Within PBEsol, randomly placed Sn atoms on Ir sites in Ir (space group Fm-3m) (12.0 per 100 lattice sites) is found to have a minimum Sn–Sn nearest-neighbor distance of 2.82 Å, a d_min(Sn–Ir) of 2.64 Å and a minimum Ir–Ir nearest-neighbor distance of 2.62 Å.